Calculated properties

LDA predicts that silver indium bismuth sulfide (AgIn₂BiS₂) [I4̄m2, tetragonal] has a ΔHf of -0.26 eV atom⁻¹.